Compound & Symmetry & Theory & Result \\
\hline
CuMnVO4 & Cmcm & r2SCAN+U & electron mass (along c) 4.8 m_e; electron mass (along a) 11 m_e; electron mass (along b) 23 m_e \\
SrFe3O(PO4)3 & P21/m & r2SCAN+U & electron mass (along b) 1.4 m_e \\
C14H8AuFeN7 & C2/m & r2SCAN+rVV10 & electron mass (at 6° from a) 4.8 m_e; electron mass (along b) 7.7 m_e; electron mass (at 6° from the normal to the ab plane) 18 m_e \\
CsPrS2 & P63/mmc & r2SCAN+rVV10 & electron mass (in the ab plane) 0.51 m_e; electron mass (along c) 0.62 m_e \\
MoP2O7 & P2_1/c & r2SCAN+U & electron mass (at 8° from a) 44 m_e \\
Cs2NiTe2 & Immm & r2SCAN+rVV10 & electron mass (along a) 0.62 m_e; electron mass (along b) 0.85 m_e; electron mass (along c) 5.2 m_e \\
PuO2(SeO3) & P2_1/m & r2SCAN+rVV10 & electron mass (along a) 8.0 m_e \\
Rb2SrCd2Te4 & C2/m & r2SCAN+rVV10 & electron mass (along b) 0.19 m_e; electron mass (at 27° from [101]) 0.36 m_e; electron mass (at 12° from [10−1]) 0.69 m_e \\
Cu2PuCl8 & P-1 & r2SCAN+rVV10 & electron mass (at 14° from b) 7.1 m_e; electron mass (at 20° from [111]) 14 m_e \\
K3Cu2Cl9 & P-3m1 & DFT-r2SCAN & electron mass (in the ab plane) 0.69 m_e; electron mass (along c) 0.98 m_e \\
Rb2SrCaAs2 & P-4m2 & r2SCAN+rVV10 & electron mass (in the ab plane) 0.23 m_e; electron mass (along c) 0.33 m_e \\
Tl3Ho3US8 & R-3m & r2SCAN+rVV10 & electron mass (in the ab plane) 7.2 m_e \\